Simulation summary

formula	theory	r_Ga–S (new bond in product 1) [Å]	Mayer bond order of the new Ga-S bond in the first product	Ga Hirshfeld charge (first product) [e]	interatomic distance R(H-F) of the newly created bond in the second product [Å]	Mayer's bond order for the new hydrogen-fluorine bond in the second-listed product
reaction of GaF3 with CH3SH to form Ga(CH3S)F2 and HF in the gas phase	ωB97X-D3(BJ)	2.15	1.26	0.64	0.93	0.97